First-principles data

RPBE at r2SCAN's lattice run on beta-Ga2O3 (C2/m), carbon–germanium defect pair (CO–GeGa), net charge 0, O and Ga sites with coordination numbers 3 and 4 respectively, defect symmetry C1 finished: bond length r(C–Ge) in the defect centre = 1.831 Å